DFT results

- Ti3Ni [P4/mmm], on the lattice of Zr3Ni: GGA-PBEsol mean distance to the nearest neighbour 2.849 Å, mean distance from the Ti site to its first shell of neighbours 3.060 Å
- BeGePAs [I212121]: LMBJ mean electron effective mass 0.38 m_e